otherwise H-covered 3C-SiC(001)-2×1, reaction SiF4(g) → SiF3* + F* (dissociative adsorption) at the two atoms of one dimer (bare Si and bare Si), 1.52 nm² cell; transition-state theory on rev-vdW-DF2//r²SCAN+rVV10 (remark: r2SCAN+rVV10 missed its lab check on barriers); log10 r (r in s⁻¹ per free site), from the gas phase at 1 Torr and 1100 °C 2.2; log10 r (r in s⁻¹ per free site), from the gas phase at 1 Torr and 1350 °C 2.3; log10 r (r in s⁻¹ per free site), from the gas phase at 1 Torr and 1600 °C 2.4
WSe2 (space group P63/mmc), 2H polytype, in shear on (10-10) along [-12-10], other stresses relaxed; optB88-vdW; true (Cauchy) shear stress when sheared by 21% 8.94 GPa; true (Cauchy) shear stress when sheared by 24.5% 8.70 GPa
NbAl3 (niobium trialuminide) (space group I4/mmm, no. 139), migration of the B interstitial; r²SCAN (remark: not checked against measurements); Em (3D diffusion, without ZPE) 2.43 eV; 3D migration energy barrier Em with zero-point correction 2.38 eV
initially clean GaAs(110) after adsorption of 8.9 O atoms per nm², reaction H2O(g) → O(surface) + H2(g), 1.35 nm² cell; rev-vdW-DF2//r²SCAN+rVV10 (remark: r2SCAN+rVV10 missed its lab check on metals; a rebuilt layer, which a real surface needn't reach); mean ΔE_rxn from zero up to this coverage -0.06 eV
thermal ALD of Pt on Pt(111) from Pt(CH3)3Cp, then O3, then H2, doses: 10 Pa for 2 s then 100 Pa for 10 s then 100 Pa for 10 s, with 5 s purges; a mean-field microkinetic model on optB88-vdW//rev-vdW-DF2 (worse than guessing on published processes) (remark: this model missed its lab check; the precursor already loosens a ligand as it lands; the model has no sink for the precursor's carbon, so any that stays limits growth; self-limited growth, with solid C favoured; not yet steady); net Pt loading per cycle at T = 100 °C 0.27 atoms/nm²
monoclinic hafnia, Li-Sr pair (Li_i–Sr_Hf), charge 0, spin 1/2, about C1 symmetry, nucleus: O with 1 Li at 2.01 Å, 2 Hf at 2.02 to 2.10 Å, 1 O at 2.11 Å and 1 Sr at 2.46 Å, 2.11 Å from the atom with the most spin; r²SCAN on HSE06 geometries (remark: this charge is never the stable one; in a test radical the isotropic part was over 25% off the all-electron value); ¹⁷O hyperfine coupling (Axx + Ayy + Azz)/3 -77.6 MHz; anisotropic ¹⁷O hyperfine coupling constant b (A∥ = a + 2b) -69.4 MHz
W/o-Hf0.5Zr0.5O2/W stack in short circuit ((001)-oriented Pca2_1 film, (110)-oriented metal), 8 cation planes thick, ordered alloy, bcc W strained to fit the film, abrupt single-domain model, polarization counted from cubic fluorite, with 1/2 N added for each outermost cation at its top interface, at the bottom electrode; RPBE on r²SCAN+rVV10 geometries (remark: the same calculation in r2SCAN+rVV10 missed its lab check; includes any change in the interface's bonding); electron barrier change ΔΦn upon polarization switching (away from the electrode minus toward it) -0.47 eV
Pd_2/α-cristobalite SiO2(101), F coverage 4.9 per nm², unreacted with the surface; r²SCAN+rVV10 (remark: this method missed its lab check); relative energy of the upright or heaped isomer with respect to the flat-lying isomer 0.38 eV